| Formula | Symmetry | Theory | Remark | E_form [eV atom⁻¹] | experiment |
|---|---|---|---|---|---|
| C₂KRb | P1̄ | hybrid DFT (HSE06) | - | 0.3 | - |
| AgAl₅Ti₄ | P4/mmm | DFT (PBEsol) | - | -0.4 | - |
| GeSe | P63/mmc | DFT (LDA) | - | -0.2 | GeSe (Pnma): formation enthalpy -50.3 kJ/mol (298.15 K, fluorine combustion calorimetry) |
| Zn3SiO2F6 | P-3m1 | rev-vdW-DF2 | - | -2.4 | - |
| CuMoRuW | Pmm2 | DFT (PBEsol) | - | 0.2 | - |
| CrH₆Mg | R3̄ | RPA@PBEsol | doubtful: it includes the strain energy of another functional's geometry | 0.4 | - |
| UPt2Ge2 | P4/nmm | DFT (r2SCAN) | - | -0.7 | - |
| MoPt5 | P-62m | r2SCAN-L | - | -0.2 | - |
| Mo₂Se₄Te₂Zr | Cm | DFT (r2SCAN) | doubtful: it includes the strain energy of another functional's geometry | -0.7 | - |
| CsRbMg2SbP | P-3m1 | DFT (PBEsol) | - | -0.4 | - |
| GdPd2Ga3 | P6/mmm | DFT (PBEsol) | - | -0.8 | - |
| Ga₆NP₂Sb₃ | P3m1 | DFT (PBEsol) | - | 0.0 | - |
| Br₄H₂LuSc | P6̄ | SevenNet-l3i5+D3(BJ) (machine-learned potential) | - | -1.6 | - |
| HgPbSe₆Sn₄ | P2/m | DFT (LDA) | doubtful: it includes the strain energy of another functional's geometry | -0.4 | - |
| Nb₂S₈TaZr | P6̄m2 | r2SCAN+D3(BJ) | - | -1.3 | - |
| Mg3La3RuPd2 | P-62m | DFT (r2SCAN) | - | -0.5 | - |